DFT results

Crystal	Space group	Case	Method	Remark	Result
bare Ru(0001)	-	band of the rock of CH3 bonded to Si (the higher in wavenumber of 2 such; one mode per cell) at the reacting site after the step SiMe3* → SiMe2* + Me* (earlier: SiMe3(NMe2) dissociates at its bond to NMe2), 1.0 nm² cell	GGA-PBEsol	not checked against measurements; the product may have lower forms	infrared intensity (per cell, field normal to the surface) 15 km/mol
sublimation 1/2 Ga2(C12H26N2O2)2(Me)2(s) → GaC13H29N2O2(g) (C12H26N2O2 has SMILES CN(C)CCN(CC(C)(C)[O-])CC(C)(C)[O-])	-	molecular crystal, space group P21/c, Z = 2 in the primitive cell, hypothetical structure based on the Al analogue	r2SCAN-D4//rev-vdW-DF2	the same calculation in rev-vdW-DF2 missed its lab check on differences between like compounds	static sublimation energy (no vibrations) 145.9 kJ/mol; sublimation enthalpy at 298 K (estimated as the static energy minus 2RT) 141.0 kJ/mol
Al₃Sc (scandium trialuminide)	Pm-3m	L12, (001)[100] shear, remaining stress components relaxed to zero	r²SCAN	-	strain normal to the plane (at 21% shear strain) 4.6 %
HfZrO4	Pc	La on Hf's site, polar orthorhombic phase, Hf and Zr in alternate (001) planes, charge +2, spin 3/2, about C1 symmetry, nucleus: Zr with 7 O at 2.03 to 2.28 Å, 8.26 Å from the atom with the most spin	r2SCAN on HSE06 geometries	a lower, rearranged state exists; the defect's images may have set the spin's place; the isotropic part is numerically unsure by about 3 MHz; the isotropic part lacks core polarization; in a test radical the isotropic part was over 25% off the all-electron value	isotropic ⁹¹Zr hyperfine coupling a -4.00 MHz
α-cristobalite SiO2(101) with 2.4 OSiMe3 and 2.4 OH per nm²	-	S atom (in F3S; bonded to 3 F, and to C of the surface) of reacted SF4 (split into CH3F3S (with CH3 from the slab, with no bond to the surface) and F (on Si)), coverage 0.61 per nm²	HSE06 ΔSCF on r2SCAN+rVV10 geometries	not checked against measurements; one of several forms of this termination; other products may be lower	core-level S 2p3/2 binding-energy shift (relative to S bonded to 4 F in gaseous SF4) -4.14 eV
Al(CH₂CHCH₂)Cl(ads) → Al(CH₂CHCH₂)(ads) + Cl(ads) on Al-terminated NiAl(100)	-	-	harmonic transition-state theory on rev-vdW-DF2	this method missed its lab check on barriers	log10 of the forward rate constant in s⁻¹ (200 °C) 9.6; log10 of the forward rate constant in s⁻¹ (300 °C) 10.1; log10 of the forward rate constant in s⁻¹ (400 °C) 10.5; log10 of the backward rate constant in s⁻¹ (300 °C, per site at unit coverages) 8.5
Se diffusion within the Σ5 symmetric tilt grain boundary with (210) boundary plane and [001] tilt axis in fcc Ag	-	-	GGA-PBEsol	the same calculation in r2SCAN missed its lab check	energy of the pair of substitutional Se and a vacancy on Ag sites above the most stable state of Se there 0.17 eV
zinc-blende ZnS	F-43m	(Na_Zn–V_Zn) defect complex, charge -1, atom: S with 1 S at 2.11 Å, 2 Zn at 2.40 Å and 1 Na at 2.61 Å, 2.0 Å from the defect	r²SCAN	-	Bader charge of S (ground state) -0.55 e; change in the Bader charge of S (from the perfect crystal) 0.39 e
amorphous In-Ga-Zn-O (In:Ga:Zn = 3:2:1)	-	O atom (bonded to 3 In and 1 Ga at 1.94 to 2.22 Å), non-defective cell, melt-quench realization 5	r2SCAN with semicore states	such values missed their lab check; a learned potential made the glass	quadrupole coupling C_Q of ¹⁷O 2.69 MHz
InGaZnO₄ glass	-	reaction Ga-O + CH3OH → Ga-OCH3 + H-O of one molecule with one Ga-O bond, for one 1.91 Å Ga–O bond chosen for a low-energy transition state, attacked Ga bonded to 5 O, leaving O bonded to 2 Ga and 1 In at 104° and 105° to that bond	rev-vdW-DF2 on r2SCAN+rVV10 geometries	barely checked against measurements; a learned potential made the glass; other bonds change too; probably about 0.2 eV too low, to judge by coupled cluster on molecules; the search is unsure in glasses with a metal; includes the molecule's move from another atom, where it may react more easily	activation barrier (from the molecule's lowest state beside the bond) 0.15 eV
clean, dimer-reconstructed Si₀.₅Ge₀.₅(100) with buckled dimers in a p(2×2) cell	-	etch step XeF2(g) → F (on 1 Si) + XeF (on 1 Ge) (XeF2 breaking its Xe-F bond), computational cell spanning 1.22 nm² in the surface plane	HSE06-D3(BJ)//r2SCAN+rVV10	its k-points omit Γ, so the gap may be too wide; one random arrangement of the alloy	theoretical gap of the thin slab with its surface states (before the step) 0.92 eV; highest occupied level of the slab (before the step, relative to vacuum) -5.43 eV; lowest unoccupied level of the slab (before the step, relative to vacuum) -4.51 eV; theoretical gap of the thin slab with its surface states (with the products adsorbed) 1.06 eV
decomposition of adsorbed Ir(CH₂CHCH₂)(CO)₂ to adsorbed Ir(CO)₂ and adsorbed CH₂CHCH₂ on the Ir(100) surface	-	-	rev-vdW-DF2	-	Ir-C distance in the transition state (breaking bond) 3.09 Å; magnitude of the transition state's imaginary frequency (rigid slab) 64 cm-1; net Bader charge on the adsorbate in the transition state -0.17 e; zero-point correction to the forward barrier -0.07 eV